Calculated properties

When a defect pair of Ca on the Zr site and Cl on the O site in monoclinic ZrO2 (space group P21/c) (charge 0, spin 1/2, on the O site with 3 Zr at a mean 2.09 Å, about C1 symmetry, nucleus: Zr with 6 O at 2.06 to 2.19 Å and 1 Cl at 2.48 Å, 4.42 Å from the atom with the most spin) is calculated with r2SCAN on HSE06 geometries (remark: this charge is never the stable one), the C_Q(⁹¹Zr) is -32.7 MHz and the net unpaired spin inside the atomic Voronoi polyhedron is 0.002 electrons.